Ba3Lu2S6 (I4/mmm) by PBEsol => softest optical mode frequency at q = 0 (negative if unstable) 30.73 cm^-1, ε∞ (isotropic average) 5.587, long-wavelength refractive index n∞ averaged over polarisation directions 2.364
Ca3MgO4 (No. 65), -1.6% [001] uniaxial strain by r²SCAN => softest optical mode frequency at q = 0 (negative if unstable) 154.7 cm^-1, ε∞ (isotropic average) 3.480, long-wavelength refractive index n∞ averaged over polarisation directions 1.866
Cu2CdGeSe3Te (Cm) by PBEsol => softest optical mode frequency at q = 0 (negative if unstable) 43.35 cm^-1
Ni3Si2Zn (No. 191) by PBEsol => softest optical mode frequency at q = 0 (negative if unstable) 72.23 cm^-1, phonon-induced electrical resistivity parallel to the basal plane at 300 K 38.20 μΩ·cm, phonon resistivity ρph parallel to c at T = 300 K 6.774 μΩ·cm, electron-phonon interaction constant lambda 0.299, electron mean free path at 300 K 7.311 nm
Ag3AuNi2 (No. 123) by PBEsol => softest optical mode frequency at q = 0 (negative if unstable) 59.08 cm^-1
As2B4PSb (No. 160), (11-20) biaxial strain, ε∥ = +1%, ε⊥ = 0 by r²SCAN => softest optical mode frequency at q = 0 (negative if unstable) 94.17 cm^-1
CoPd3 (No. 123), (001) biaxial strain, ε∥ = +2%, ε⊥ = 0 by r²SCAN => softest optical mode frequency at q = 0 (negative if unstable) 93.26 cm^-1
Au5Mn (No. 189), pressurized to 6 GPa by MACE-MPA-0 (machine-learned potential) => softest optical mode frequency at q = 0 (negative if unstable) 52.17 cm^-1
Au2GaY2 (No. 65) by PET-MAD-S 1.6 (machine-learned potential) => softest optical mode frequency at q = 0 (negative if unstable) 62.23 cm^-1
Cu2S2SiTe2Zn (No. 5), +1.5% biaxial strain parallel to (001) by PET-MAD-S 1.6 (machine-learned potential) => softest optical mode frequency at q = 0 (negative if unstable) 71.50 cm^-1
Al2BP2As (P3m1) by PET-MAD-S 1.6+D3(BJ) (machine-learned potential) => softest optical mode frequency at q = 0 (negative if unstable) 100.8 cm^-1
BaSr4N2O2 (C2/m) by PBEsol => softest optical mode frequency at q = 0 (negative if unstable) -42.52 cm^-1
In2Se (No. 164), -1.5% biaxial strain parallel to (11-20) by HSE06 => softest optical mode frequency at q = 0 (negative if unstable) 75.87 cm^-1
Al6BGaN8 (No. 115), +1% biaxial strain parallel to (001) by PBEsol => softest optical mode frequency at q = 0 (negative if unstable) 199.1 cm^-1, mean phonon thermal conductivity κph at a temperature of 300 K 58.75 W/(m·K), lattice thermal conductivity perpendicular to the c axis at 300 K 59.97 W/(m·K), lattice thermal conductivity κL along c at 300 K 56.32 W/(m·K), average lattice thermal conductivity of the isotopically pure crystal at 300 K 60.27 W/(m·K)
Al2Bi3In (No. 44) by PET-OMat-S (machine-learned potential) (remark: metallic, and in good metals electrons carry most of the heat; the lattice part leaves out scattering by electrons, so may be too high) => softest optical mode frequency at q = 0 (negative if unstable) 32.35 cm^-1, mean phonon thermal conductivity κph at a temperature of 300 K 6.858 W/(m·K), average lattice thermal conductivity of the isotopically pure crystal at 300 K 6.861 W/(m·K)
AuKO2 (No. 63), -1.5% biaxial strain parallel to (001) by PBEsol => softest optical mode frequency at q = 0 (negative if unstable) 82.09 cm^-1, ε∞ (isotropic average) 3.643, long-wavelength refractive index n∞ averaged over polarisation directions 1.909
In2Rh2Sn (No. 164) by HSEsol => softest optical mode frequency at q = 0 (negative if unstable) 118.3 cm^-1
CHf3N2Nb (No. 107) by MACE-MPA-0 (machine-learned potential) => softest optical mode frequency at q = 0 (negative if unstable) 110.7 cm^-1
MoSe2Te6W3 (No. 156), +2.4% [1-100] uniaxial strain by rVV10 => softest optical mode frequency at q = 0 (negative if unstable) 14.41 cm^-1
HNaTe (No. 11) by PET-OMat-S (machine-learned potential) => softest optical mode frequency at q = 0 (negative if unstable) -125.6 cm^-1
O6Pb2TiZr (No. 8), -1.5% biaxial strain parallel to (010) by MACE-MPA-0 (machine-learned potential) => softest optical mode frequency at q = 0 (negative if unstable) 11.77 cm^-1
Li2HgGeTe4 (I-42m) by SevenNet-0 (machine-learned potential) => softest optical mode frequency at q = 0 (negative if unstable) 31.56 cm^-1
HfTiSe6 (Pm), on the lattice of HfTiS6 by rVV10 => softest optical mode frequency at q = 0 (negative if unstable) 53.66 cm^-1
Cr4NbTa (No. 216), in the unit cell of HfNbCr4 by PBEsol => softest optical mode frequency at q = 0 (negative if unstable) 153.9 cm^-1
GeSi3 (No. 122), -3% [100] uniaxial strain by Tersoff (force field) => softest optical mode frequency at q = 0 (negative if unstable) 186.0 cm^-1
GeS2Se6Sn3 (No. 156), -0.8% biaxial strain parallel to (0001) by rVV10 => softest optical mode frequency at q = 0 (negative if unstable) 15.74 cm^-1
AlGe2Sb (I-42d) by PBEsol => softest optical mode frequency at q = 0 (negative if unstable) 56.63 cm^-1
Bi2CuO2Y2Zn (No. 115) by HSE06 => softest optical mode frequency at q = 0 (negative if unstable) 51.66 cm^-1
BiAlTe3 (P21/m) by PBEsol => softest optical mode frequency at q = 0 (negative if unstable) 29.55 cm^-1, mean phonon thermal conductivity κph at a temperature of 300 K 1.147 W/(m·K), average lattice thermal conductivity of the isotopically pure crystal at 300 K 1.151 W/(m·K)
B2CoNi (No. 38) by MACE-MPA-0 (machine-learned potential) => softest optical mode frequency at q = 0 (negative if unstable) 199.3 cm^-1
FePt2V (No. 123) by PBEsol (remark: doubtful) => softest optical mode frequency at q = 0 (negative if unstable) 92.20 cm^-1
GeHg2Te4 (No. 82), [001]–[100] shear strain: +2.25% by HSE06 => softest optical mode frequency at q = 0 (negative if unstable) 34.78 cm^-1